Calculated properties

* Nb-substituted SrTiO3 perovskite (2 Nb replacing Ti, 1 Sr vacancy, 8-f.u. cell), lowest-energy configuration found, zero stress, space group P2, pseudocubic axes with a ≤ b ≤ c: DFT (LDA) (remark: not checked against measurements; the cell is polar, so this may be a frozen ferroelectric's response; omits the quantum motion that keeps real SrTiO3 non-polar; includes local shifts around the defects) ionic polarization from formal charges 10.1 μC/cm²
* tetragonal lead(II) titanate (space group P4mm, #99), carbon interstitial: r²SCAN with HSE06 band edges (remark: a lower state may be missing; the host's gap is unsure) transition level above valence band (+4/+2) 2.01 eV, transition level below conduction band (+4/+2) 1.04 eV, transition level above valence band (+2/0) 2.04 eV, transition level below conduction band (+2/0) 1.02 eV, transition level above valence band (0/-1) 2.14 eV, transition level below conduction band (0/-1) 0.91 eV
* low-density amorphous structure of InGaZnO4 at 4.75 grams per cubic centimetre, O atom (bonded to 1 In and 2 Ga; 3.80 Å from the defect) at interstitial H (charge +1; as a hydroxyl; nearest metals Zn at 2.4 Å, Zn at 2.4 Å, Ga at 2.7 Å, In at 2.9 Å and Zn at 3.4 Å): HSE06 on r²SCAN geometries (remark: such values missed their lab check; a learned potential made the glass) quadrupole coupling C_Q of ¹⁷O 4.69 MHz
* bare, unpassivated (001) surface of the C54 polymorph of TiSi2, N atom (bonded to 2 C and Si) of intact adsorbed SiMe2(NMe2)2, areal coverage of 0.64 per square nanometer: PBEsol ΔSCF on r²SCAN+rVV10 geometries (remark: its lab check passed, but had no case like this; the thin slab distorts; the surface is metastable, as it has a lower form; the hole is probably overscreened in this small cell) core-level N 1s binding energy (from the Fermi level, calibrated to one measured line) 399.60 eV
* amorphous SiO2 surface model (OH coverage = 4.1 nm⁻²), band of the wag of SiH2 bonded to two O (mixed with the bend of OH bonded to Si; antisymmetric Si-O stretch of O bonded to two Si; one mode per cell) at the reacting site after the step O-H* + O-SiH3* → (O)2SiH2* + H2 (earlier: SiH3(NiPr2) binds at O-H and loses NiPr2 as HNiPr2), A_cell = 1.5 nm²: r²SCAN+rVV10 (remark: not checked against measurements; one small patch, and a learned potential made the glass; the product may have lower forms) infrared intensity (per cell, field normal to the surface) 12 km/mol
* the aqueous equilibrium [VO(O2)(H2O)4]⁺ + H2O2 ⇌ [VO(H2O2)(O2)(H2O)3]⁺ + H2O, ligand, in any protonation state: peroxide: PBE0-D3(BJ)/SMD//B3LYP-D4 with no outer waters (remark: not checked against measurements, and ωB97M-V/SMD's mean absolute error on binding constants is 8.1 log units) log10 of the equilibrium constant at 25 °C -4.6
* δ-ZnCl2(100) surface, reaction Zn(CH3CN)* + 2 Cl* → Zn vacancy + ZnCl2(CH3CN)(g) at a top Zn atom (originally bonded to 4 Cl), A = 1.82 nm² per surface cell: RPBE//r²SCAN+rVV10 (remark: not checked against measurements) desorption energy of the etch product 0.74 eV
* interstitial O in amorphous In-Ga-Zn oxide (In:Ga:Zn = 1:1:2), Fermi level at the conduction band minimum, against ½O2: DD-PBE0 (remark: a learned potential made the glass; not checked against measurements, and a related check on crystals missed) standard deviation over sites of the formation energy (charge 0) 0.20 eV, standard deviation over sites of the formation energy (charge -2) 0.44 eV
* bare W(110), ordered monolayer of the carboxylic acid C7H6O2 (R-COOH → RCOO* + ½ H2, R = phenyl), 3.54 molecules per nm², 1 per cell: rev-vdW-DF2 (remark: this kind of calculation missed its lab check; such changes were mostly too negative; a carboxylate has bent over, and binds through its carbon too) change in work function on coating -0.67 eV
* Ca-alloyed BaTiO3 perovskite with 7 Ca on the Ba sublattice per 8 formula units, 1 SQS cell, unstressed, sp. gr. Pm, a_pc ≤ b_pc ≤ c_pc: r²SCAN+rVV10 (remark: not checked against measurements) lattice constant a 3.825 Å, lattice constant b 3.857 Å, lattice constant c 3.872 Å, volume per formula unit 57.12 Å³, mean bond angle at the anions that join octahedra 157.1 degrees, largest deviation of a cell angle from 90° 0.2 degrees
* an isolated pair of neutral Kr and Au atoms, lowest electronic state found, classical scattering by the repulsive part of the potential, by centre-of-mass energy: scalar-relativistic LDA (remark: not checked against measurements) momentum-transfer cross section (at 100 eV) 5.05 Å², momentum-transfer cross section (at 300 eV) 3.30 Å², momentum-transfer cross section (at 1000 eV) 1.90 Å², momentum-transfer cross section (at 3000 eV) 1.04 Å²
* SiPh(OMe)3 adsorbed on bare Cu2O(111), coverage 0.81 × 10¹⁴ cm⁻², molecular state: HSE06-D3//r²SCAN+rVV10 (remark: not checked against measurements; the surface is metastable, as it has a lower form) adsorption energy (negative if bound) -2.81 eV
* hydrolytic cleavage of the silicon–nitrogen bond of the SiBN model compound Si(NH2)3-NHBH2 by H2O in an aqueous medium, associative pathway in pure water, 3 extra explicit H2O: PBE0-D3(BJ)/SMD//B3LYP-D4 (remark: this method missed its lab check) Gibbs energy of the product complex relative to the separated reactants (25 °C) -64.9 kJ/mol
* a-Si3N4 with 4.3 NH2/nm² and 4.3 NH/nm², reaction N-[C2H6ClSi]* + MoCl5 → N-MoCl4* + [C2H6ClSi]Cl at a full inhibitor layer of dichlorodimethylsilane (bound by SiMe2Cl2 + H* → SiC2H6Cl* + HCl; 2.6 per nm²), slab cell with a surface area of 1.16 nm²: optB88-vdW//r²SCAN+rVV10 (remark: not checked against measurements; from a constrained structure, not a true saddle; its edge-sharing tetrahedra may be unusually reactive; its electronic state is in doubt; one patch of a glass that a learned potential made; the slab has a lower form) activation barrier (from the adsorbed state) 3.74 eV
* the reaction Ru(Me-amd)2* → Ru(Me-amd)* + Me-amd* on Ru/Si-terminated CsCl-type RuSi(110), Me-amd: N,N'-dimethylacetamidinate: harmonic transition-state theory on rev-vdW-DF2 (remark: this method missed its lab check on barriers; the barrier may be far too high, as the path may not begin at the reactant's lowest pose) log10 of the forward rate constant in s⁻¹ (200 °C) 2.4, log10 of the forward rate constant in s⁻¹ (300 °C) 4.5, log10 of the forward rate constant in s⁻¹ (400 °C) 5.9, log10 of the backward rate constant in s⁻¹ (300 °C, per site at unit coverages) 8.5
* hydrogenated amorphous silicon-carbon alloy (a-SiC:H) with 42 at.% H (model composition Si40C44H60), reaction Si-Si + H2 → Si-H + H-Si of one molecule with one Si-Si bond, at one 2.29 Å bond picked for a low transition state, with the attacked Si bonded to 2 C and 2 Si, and the leaving Si to 1 H, 2 C and 1 Si at angles of 94°, 107° and 116° to the bond, at the transition state: r²SCAN+rVV10 (remark: the glass is a bond-switching model; other bonds change too) Bader charge of the attacked Si 1.44 e, Bader charge of the leaving Si 2.19 e, Bader charge of the molecule's attacking H -0.16 e, Bader charge of the transferred H -0.39 e
* gas-phase dissociation Hf(OMe)4(OH2) → Hf(OMe)4 + H2O: r²SCAN-D4//ωB97X-D3(BJ) (remark: not checked against measurements) bond dissociation energy at 0 K 0.45 eV
* HfO2(-111) (monoclinic, hydroxylated, terminal OH 2.3/nm², bridging OH 2.3/nm²), gain peak (mostly the symmetric C-H stretch of CH3 bonded to O; the lower in wavenumber of 2 such) in the infrared difference spectrum (after less before, reacting groups only, field normal to the surface, 20 cm-1 line width) of the step O-H* + Hf(OMe)4 → O-Hf(OMe)3* + MeOH, A_cell = 1.3 nm²: r²SCAN+rVV10 (remark: not checked against measurements; the product may have lower forms) infrared intensity gained (per cell, as that of one line of the same height) 95 km/mol
* HfF4 adsorbed on TiN(111) whose next N layer is made up entirely of O, with one H per three O, attached to O, coverage 1.08 × 10¹⁴ cm⁻², molecular state: r²SCAN+rVV10 (remark: an idealized termination) shortest bond from adsorbate Hf to surface O 2.22 Å, shortest hydrogen bond (O-H···F, from the surface's H to the acceptor) 1.60 Å, largest change in Hf-F bond length on adsorption 0.049 Å
* gaseous WBr, name: tungsten monobromide: PBE0-D3(BJ)//ωB97X-D3(BJ) (remark: not checked against measurements; includes a large, rough spin-orbit shift) vertical ionization energy 8.00 eV, adiabatic ionization energy 7.84 eV, vertical electron affinity 1.36 eV
* wurtzite-phase Al0.67Sc0.33N (0001) layer between two grounded Ti-terminated TiN (111) contacts, 8 cation planes thick, ordered alloy with zigzag chains of the rarer cation, rock-salt TiN strained to fit the film, single domain, with 1/3 N added for each outermost cation at its top interface, polarized toward the top interface: r²SCAN+rVV10 (remark: not checked against measurements; the electrode is strained by up to 5.6%; includes any change in the interface's reconstruction) energy change from the stoichiometric interface (relative to N2 at 0 K, uncorrected) -2.47 eV per N added
* vacuum-separated ZrO2 (101) slab containing 6 cation planes and constructed from the non-centrosymmetric orthorhombic structure (space group Pca2_1), polar axis ∥ c, adsorbate-free: r²SCAN on r²SCAN+rVV10 geometries (remark: not checked against measurements; it may have no barrier to the lower form; only metastable) vacuum level at the polarization's positive face minus that at its negative face -1.49 eV
* clean Cu(111), reaction [C11H19O2]* + Hf(NMe2)4 → NMe2* + [C11H19O2]Hf(NMe2)3* (Hf(NMe2)4 = tetrakis(dimethylamido)hafnium) at a full inhibitor layer of 2,2,6,6-tetramethyl-3,5-heptanedione (enol) (bound by Hthd → C11H19O2* + ½ H2; 1.3 per nm²), slab cell with a surface area of 1.48 nm²: r²SCAN+rVV10 (remark: an unconfirmed saddle) reacting Hf-O distance at the transition state 2.12 Å, reacting Hf-N distance at the transition state 3.06 Å, reacting N-Cu distance at the transition state 2.02 Å
* ionizing collision of an electron with a free POBr2 molecule producing PBr2 + O⁺ + 2e: B2GP-PLYP-D3(BJ)//ωB97X-D3(BJ) (remark: not checked against measurements) thermochemical threshold energy at 0 K 18.44 eV
* a-InGaZnO (In:Ga:Zn = 4:2:3), Ga atom (neighbours O at 1.81, 1.86 and 1.92 Å; nearest metal In at 2.92 Å; 1.68 Å from the defect) with the most spin in its sphere at an O vacancy (charge +1; the missing O was bonded to 1 In, 1 Ga and 1 Zn; nearest metals Ga at 1.7 Å, Zn at 1.9 Å, In at 2.1 Å, In at 3.2 Å and Ga at 3.3 Å): HSE06 on r²SCAN geometries (remark: a learned potential made the glass; this form is never the stable one in HSE06) net s spin on the atom (in its PAW sphere) 0.118 electrons, net p spin on the atom (in its PAW sphere) 0.116 electrons, net d spin on the atom (in its PAW sphere) 0.005 electrons
* Ga2O3 in the amorphous phase, O atom (bonded to 4 Ga; 3.53 Å from the defect) at an O vacancy holding one H (charge -1; as H on metal; the missing O was bonded to 3 Ga; nearest metals Ga at 1.3 Å, Ga at 1.6 Å, Ga at 2.6 Å, Ga at 3.5 Å and Ga at 3.5 Å): DFT-r2SCAN (remark: not checked against measurements; a learned potential made the glass; metals trap two of the electrons, and in HSE06 such forms are almost never as stable as charge +1; without the cell's charged background, about 0.2 eV higher per unit of positive charge; with the core hole its sign may differ) initial-state O 1s binding-energy shift (relative to its element's mean in the defect-free film) 0.58 eV, initial-state O 1s binding-energy shift (relative to the same atom without the defect) -0.02 eV
* gaseous Zr(NHMe)(NMe2)3: PBE0-D3(BJ) dipole moment 0.40 D, HOMO energy -5.66 eV, calculated HOMO-LUMO gap 5.35 eV, zero-point energy 778.1 kJ/mol, standard entropy at 298 K 609 J/(mol K), harmonic wavenumber of the strongest infrared band 2959 cm-1
* cyclo[CH(O)CHCHCHCHCH] adsorbed on Rh(111): rev-vdW-DF2 shortest bond from adsorbate O to surface Rh 1.98 Å, shortest bond from adsorbate C to surface Rh 2.12 Å, O-C bond length within the adsorbate 1.41 Å, longest C-C bond length within the adsorbate 1.52 Å
* the reaction Al(CH3CH(CH2)CH3)I* → Al(CH3CH(CH2)CH3)* + I* on Al-terminated Al3Ti(110): optB88-vdW//rev-vdW-DF2 (remark: the same calculation in rev-vdW-DF2 missed its lab check; the top lies below the separated reactants or products) activation barrier from the adsorbed reactant 0.09 eV
* Co/Si-terminated CoSi(100) with one Co atom 0.9 Å below the surface replaced by Ge, structural relaxation displaces germanium from the site: rev-vdW-DF2 (remark: this method missed its lab check on pure metals) segregation energy (from the like site 4.3 Å deep, negative if this site is favored) -2.87 eV
* one F atom replacing one O atom in amorphous In-Ga-Zn oxide (In:Ga:Zn atomic ratio 2:1:1), O site, d(O–Ga) = 1.83, 1.84 Å and d(O–Zn) = 2.03 Å in the pristine structure, E_F = E_CBM, chemical potentials from ½F2 and ½O2: DD-PBE0 (remark: a learned potential made the glass; not checked against measurements; one site in one model) formation energy (charge +1) -0.61 eV
* monoclinic (P21/c) ZrO2 with Sc on 18.8% of the cation sites and compensating vacancies on 4.69% of the O sites, stress-free, one quasi-random Zr26Sc6O61 cell: DFT-PBEsol (remark: not checked against measurements) mean optical permittivity 5.09